With DFT-HSE06, we obtain for tetragonal Ca2Ir4InGe3 (space group P-4m2) a DOS near E_F (about ±0.4 eV) of 0.327 states/eV per atom, a VRH shear modulus G of 42.71 GPa, a Hill-averaged Young's modulus of 116.5 GPa, a C11 of 189.8 GPa, a C12 of 107.6 GPa and a C13 of 123.1 GPa.